Simulation summary

AbC AcB-stacked antiparallel heterobilayer of SnSe2 on HfSe2, stacking order: bottom → top, anions: uppercase, in-plane lattices: strained to match
functional: optB86b-vdW
remark: not checked against measurements; sensitive to the choice of valence shells
interlayer spacing between the facing atomic planes: 3.040 Å

a-InGaZnO (In:Ga:Zn = 4:2:3), In atom (bonded to 5 O at 2.08 to 2.17 Å), quenched, defect-free, sample ID 2
functional: r²SCAN
remark: such values missed their lab check, which had only other elements; a learned potential made the glass
quadrupole coupling C_Q of ¹¹⁵In: 277 MHz
field-gradient asymmetry η: 0.48